DFT results

Task: estimate the GGA-PBEsol result for the band of the Sb-H stretch of SbH2 bonded to Si (the higher in wavenumber of 2 such; one mode per cell) at the reacting site after the step SbH3(g) → SbH2* + H* (at the two atoms of one dimer (bare Si and bare Si)) on (2×1) reconstruction of clean Si(001) (2.4 nm² cell) (remark: the product may have lower forms).
Answer: mean length of the stretching bonds 1.739 Å

Task: estimate the r²SCAN result for NbSe3 (space group P2_1/m, no. 11) (r2SCAN structure, axes b < a < c) (remark: without dispersion, so weakly bound layers or chains may lie too far apart).
Answer: product ρλ of resistivity and mean free path (constant mean free path, from the conductivity's mean over directions) 69.1 ×10⁻¹⁶ Ω m²

Task: estimate the optB88-vdW//rev-vdW-DF2 result for CH4* → CH3* + H* on Rh(111) precovered with 4.0 CHC/nm² (1.01 nm² cell) (remark: the same calculation in rev-vdW-DF2 missed its lab check on clean surfaces' barriers; the surface itself rearranges; the layer rearranges into a lower form than its reference).
Answer: activation barrier from the adsorbed reactant 0.88 eV, reverse activation barrier from the separately adsorbed products 0.64 eV, energy of the transition state relative to the gas-phase reactant 0.59 eV and energy of the transition state less that on the clean surface, both relative to the gas 0.06 eV

Task: estimate the HSE06 on r2SCAN geometries result for a Ga atom (bonded to 5 O; 2.99 Å from the defect) at interstitial H (charge +1; as a hydroxyl; nearest metals In at 2.4 Å, Zn at 2.5 Å, Zn at 2.6 Å, In at 2.6 Å and Ga at 2.7 Å) in amorphous InGaZnO4 (remark: such values missed their lab check; a learned potential made the glass).
Answer: quadrupole coupling C_Q of ⁷¹Ga -18.7 MHz

Task: estimate the r²SCAN result for an O atom (bonded to 4 Ga at 1.82 to 2.28 Å) in a-Ga2O3 (defect-free, quenched sample 2) (remark: such values missed their lab check; a learned potential made the glass).
Answer: quadrupole coupling C_Q of ¹⁷O 2.59 MHz and field-gradient asymmetry η 0.85

Q: What does HSE give for a Si atom (bonded to 3 O at 1.62 to 1.67 Å and 1 Si at 2.39 Å; 1.3 Å from the defect's centre; 2.5 Å into the amorphous SiO2 from the Si/SiO2 interface at the channel's lower face) at an O vacancy (charge 0; 2.2 Å into the amorphous SiO2 from the Si/SiO2 interface at the channel's lower face) in a stack of HfO2/SiO2/(001) Si heterostructure (remark: one small model of the interface)?
A: The intrinsic-atomic-orbital (IAO) charge of Si (ground state) is 1.35 e.

Task: estimate the PBE0-D3(BJ) result for the gas-phase reaction Pd(acnac)2 → Pd(acnac) + acnac (acnac: 4-methylamino-3-penten-2-onato) (remark: not checked against measurements).
Answer: bond dissociation enthalpy at 298 K 350.9 kJ/mol and reaction entropy at 298 K and 1 bar 241 J/(mol K)

Q: What does optB88-vdW//r2SCAN+rVV10 give for the reaction Ru(tmm)(CO)3 → Ru(CO)3* + tmm* (Ru(tmm)(CO)3 = tricarbonyl(trimethylenemethane)ruthenium) at a full inhibitor layer of benzenethiol (bound by PhSH → C6H5S* + ½ H2; 5.4 per nm²) on bare copper(111) (1.48 nm² cell) (remark: not checked against measurements; a surface atom is drawn up, over an unknown barrier; from a constrained structure, not a true saddle; its electronic state is in doubt)?
A: The transition-state energy (relative to the separated reactants) is 2.86 eV, the activation barrier (from the adsorbed state) is 3.41 eV and the shift of the transition-state energy by the inhibitor (inhibited less uninhibited surface, each at its best site) is 2.96 eV.

Q: What does r2SCAN+rVV10 give for a freestanding HfO2 membrane with (001) faces and 4 cation layers, derived from the monoclinic P21/c polymorph (with 2 × (O replaced by 2 F) on each face per 26 Å² cell) (remark: not checked against measurements)?
A: The mean cation Bader charge in cation layer 1 (counted from the surface, mean of both faces) is 2.74 e and the mean cation Bader charge in cation layer 2 (counted from the surface, mean of both faces) is 2.65 e.

Q: What does B3LYP-D4/C-PCM give for the second transition state in the aqueous oxidation of the Si-Si bond of SiH(OH)-SiH2 in the ring SiH(OH)(SiH2)4 (a cluster model of amorphous silicon) by peracetic acid (3 further explicit waters, etchant at 1 mol/L, multistep oxidation; at this point: Si-O forms, Si-Si breaks and O-O breaks)?
A: The Si-Si distance (bond to the leaving group) is 2.426 Å and the magnitude of the imaginary frequency is 374 cm-1.

Q: What does PBE0-D3(BJ)/SMD//B3LYP-D4 give for the aqueous cleavage of the Hf-O bond of Hf(OH)3-OAl(OH)2(H2O) (a cluster model of doped or mixed HfO2) by F⁻ (3 further explicit waters, etchant at 1 mol/L, a path on which the metal first binds the new group) (remark: this method missed its lab check; includes the metal's uptake of water; the metal may hold too few waters; forms with a further bridge, which can be much lower, were left out)?
A: The Gibbs energy of the reactant complex relative to the separated reactants (25 °C) is -56.8 kJ/mol, the Gibbs energy of the first transition state relative to the separated reactants (Hf-F forms, 25 °C) is -14.8 kJ/mol, the Gibbs energy of the intermediate relative to the separated reactants (with the bond whole and a new group other than water on the metal, 25 °C) is -84.8 kJ/mol, the Gibbs energy of the second transition state relative to the separated reactants (Hf-O breaks, 25 °C) is -36.5 kJ/mol and the Gibbs energy of the product complex relative to the separated reactants (25 °C) is -73.7 kJ/mol.

Q: What does r2SCAN-D4//ωB97X-D3(BJ) give for the gas-phase dissociative electron attachment e⁻ + GeMe3(SMe) → GeMe3⁻ + SMe (remark: not checked against measurements)?
A: The thermochemical threshold energy at 0 K is 2.11 eV.

Q: What does binary-encounter-Bethe (BEB) theory on Hartree-Fock orbitals with an ωB97M-V threshold give for gaseous SiHFI (name: fluoroiodosilyl radical) (remark: not checked against measurements)?
A: The total electron-impact ionization cross section at 10 eV is 0.180 Å², the total electron-impact ionization cross section at 12 eV is 0.834 Å², the total electron-impact ionization cross section at 15 eV is 2.30 Å², the total electron-impact ionization cross section at 20 eV is 4.39 Å², the total electron-impact ionization cross section at 30 eV is 7.13 Å² and the total electron-impact ionization cross section at 50 eV is 8.94 Å².

Task: estimate the transition-state theory on optB88-vdW//r2SCAN+rVV10 result for the reaction C5H13O2Si* + H* → C3H8 + C2H6O2Si* at a full inhibitor layer of trimethoxy(propyl)silane (bound by Si(nPr)(OMe)3 + H* → SiC5H13O2* + CH4O; 2.0 per nm²) on amorphous TiO2 with 4.1 OH/nm² (1.46 nm² cell) (remark: r2SCAN+rVV10 missed its lab check on layers' densities and losses; a higher saddle may lie on the way; one patch of a glass that a learned potential made; other bonds change too; the loss may only thin the layer).
Answer: log10 of the net rate per site in s⁻¹, ignoring competing reactions (150 °C) -10.0, log10 of the net rate per site in s⁻¹, ignoring competing reactions (250 °C) -5.6, log10 of the net rate per site in s⁻¹, ignoring competing reactions (350 °C) -2.5 and log10 of the net rate per site in s⁻¹, ignoring competing reactions (450 °C) -0.3

Task: estimate the transition-state theory on rev-vdW-DF2//r2SCAN+rVV10 result for tricarbonyl(trimethylenemethane)ruthenium adsorbed on a full inhibitor layer of acetic acid (bound by AcOH → C2H3O2* + ½ H2; 7.6 per nm²) on bare ruthenium(0001) (1.57 nm² cell, gas at 10 Pa) (remark: not checked against measurements; with estimated vibrations).
Answer: log10 of the equilibrium fractional coverage by the intact molecule, ignoring reactions (250 °C) -11.6

Task: estimate the PBE0-D3(BJ)//ωB97X-D3(BJ) result for gaseous PMe2(iPr) (name: isopropyldimethylphosphine) (remark: not checked against measurements).
Answer: adiabatic ionization energy 7.41 eV

Task: estimate the harmonic transition-state theory on rev-vdW-DF2 result for the reaction Si2Cl6* → 2 SiCl3* on Si-terminated C49-TiSi2(021) (axes a < c < b) (remark: this method missed its lab check on barriers; only an estimate, as no saddle converged; further bonds break past the saddle).
Answer: log10 of the forward rate constant in s⁻¹ (200 °C) 4.3, log10 of the forward rate constant in s⁻¹ (300 °C) 5.6, log10 of the forward rate constant in s⁻¹ (400 °C) 6.6, log10 of the backward rate constant in s⁻¹ (300 °C, per site at unit coverages) -5.3 and log10 of the reaction probability per collision from the gas (300 °C) -7.6

Task: estimate the r2SCAN on HSE06 geometries result for the F–vacancy complex (F_{O}–V_{In}) in cubic In2O3 (charge -1, spin 1/2, on the In site with 6 O at a mean 2.19 Å, about C1 symmetry, nucleus: O with 3 In at 2.17 to 2.28 Å, with the most spin) (remark: this charge is never the stable one).
Answer: quadrupole coupling eQVzz/h of ¹⁷O -11.4 MHz and net spin on the atom (in its Voronoi cell) 0.803 electrons

Task: estimate the ωB97X-D3(BJ) result for gaseous VI4⁻ (triplet, anion of: vanadium tetraiodide).
Answer: V-I distance (center to ligand) 2.559 Å, smallest I-V-I angle 109 degrees and largest I-V-I angle 110 degrees

Q: What does HSE give for C on N's site next to a vacancy of N in Si2N2O (space group Cmc21) (charge -1, spin 1/2, about C1 symmetry, nucleus: N with 3 Si at 1.70 to 1.75 Å, 1.75 Å from the atom with the most spin)?
A: The principal ¹⁴N hyperfine value (smallest in size) is 23.4 MHz, the principal ¹⁴N hyperfine value (middle in size) is 23.9 MHz, the principal ¹⁴N hyperfine value (largest in size) is 30.6 MHz and the core-polarization part of the isotropic ¹⁴N hyperfine coupling is -1.56 MHz.

Task: estimate the r2SCAN + defect scattering theory result for a Hf-site vacancy (V_{Hf}) in Al3Hf (space group I4/mmm, no. 139) (D022 structure) (remark: not checked against measurements).
Answer: residual resistivity in the dilute limit (averaged over directions) 37.5 μΩ cm per at.%, residual resistivity in the dilute limit (along a) 33.4 μΩ cm per at.% and residual resistivity in the dilute limit (along c) 45.6 μΩ cm per at.%

Q: What does rev-vdW-DF2 give for the surface reaction SiClN(CH3)2_ads → SiN(CH3)2_ads + Cl_ads on CoSi(100), Co/Si termination (remark: not checked against measurements)?
A: The reaction energy (each species adsorbed separately) is 0.38 eV.

Task: estimate the rev-vdW-DF2 result for SiCH3* → CH3* + Si* on W(110).
Answer: C-Si distance in the transition state (breaking bond) 2.31 Å, magnitude of the transition state's imaginary frequency (rigid slab) 164 cm-1, net Bader charge on the adsorbate in the transition state -0.44 e and zero-point correction to the forward barrier -0.07 eV

Task: estimate the HSE result for O_i defect in amorphous In-Ga-Zn oxide, cation ratio In:Ga:Zn = 2:3:1 (at a site where it rests at charge 0 as a peroxide ion, with O bonded to Ga at 1.93 Å, Ga at 1.96 Å, and O bonded to Ga at 2.00 Å, Ga at 2.07 Å) (remark: a learned potential made the glass; not checked against measurements, and a related check on crystals missed; one site in one model; includes a lasting rearrangement of the glass).
Answer: transition level above valence band (0/-2) 1.82 eV

Task: estimate the rev-vdW-DF2//PBE0-D3(BJ) result for the gas-phase reaction Al(C2H5)2Cp → AlCp + CH3CH2CH2CH3 (remark: not checked against measurements).
Answer: reaction enthalpy at 298 K 5.0 kJ/mol

Q: What does B2GP-PLYP-D3(BJ)//ωB97X-D3(BJ) give for the appearance of Br⁺ from gaseous BBrI2 under electron impact (co-products: BI2 + 2 e⁻) (remark: not checked against measurements)?
A: The thermochemical threshold energy at 0 K is 15.81 eV.

Q: What does PBEsol + Landauer transport give for H solute at the Σ19(116)[1-10] symmetric tilt GB in bcc Mo (interstitial, 1.63 solute atoms per nm²) (remark: the same calculation in r2SCAN missed its lab check on pure metals' clean boundaries; may not be converged)?
A: The specific resistance added to the clean boundary's is -0.010 fΩ m², the specific resistance is 0.810 fΩ m², the mean electron reflection probability is 50.7 % and the Landauer conductance per area is 0.6264 ×10¹⁵ S/m².

Task: estimate the optB86b-vdW on r2SCAN geometries result for an interstitial Ni atom (Ni_{i}) in TiC (space group Fm-3m, no. 225) (remark: not checked against measurements).
Answer: solution energy (against bulk Ni) 5.04 eV

Task: estimate the harmonic transition-state theory on rev-vdW-DF2 result for the reaction Al(CH3CH(CH2)CH3)3Cl* + Cu* → Al(CH3CH(CH2)CH3)2Cl* + Cu(CH3CH(CH2)CH3)* on Al-terminated θ-CuAl2(001) (remark: this method missed its lab check on barriers; the saddle is only one stage's, and another may be higher; DFT didn't follow the whole path; the saddle is mainly another motion than the bond's breaking).
Answer: log10 of the backward rate constant in s⁻¹ (300 °C, per site at unit coverages) 5.2

Q: What does PBE0-D3(BJ) on r2SCAN+rVV10 geometries give for one He atom in GeS2 (amorphous) (at one cell's bottleneck, centred 2.38 Å from the nearest atom of the undisturbed glass, closest contact He to S 2.63 Å) (remark: not checked against measurements; a learned potential made the glass; a lower path may be missing)?
A: The barrier to permeation (highest point of the easiest path through the glass, relative to the free gas) is 0.20 eV and the barrier to diffusion (highest point of the easiest path through the glass, relative to the lowest site) is 0.21 eV.

Task: estimate the LAK result for substitutional C at the O site in an amorphous SiO2 stack between TiN(001) electrodes with 1.7 extra O/nm² (2.7 Å from the electrode's outer plane at interface 1, at a site bonded to 2 Si + 1 Ti, 8.6×10¹³ per cm²) (remark: one site in one model; the defect moves or rebonds away from this site; includes another atom's leaving its site; not checked against measurements).
Answer: formation energy at the electrode's Fermi level (against graphite and O2 molecules) 6.29 eV

Task: estimate the scalar-relativistic ωB97M-V result for an isolated pair of neutral Ar and Pt atoms (lowest electronic state found, relative to the separate atoms) (remark: not checked against measurements; lacks spin-orbit coupling, which matters here).
Answer: interaction energy (1.6 Å apart) 8.956 eV, interaction energy (1.8 Å apart) 3.026 eV, interaction energy (2 Å apart) 0.842 eV, interaction energy (2.2 Å apart) 0.169 eV, interaction energy (2.4 Å apart) 0.039 eV and interaction energy (2.6 Å apart) 0.069 eV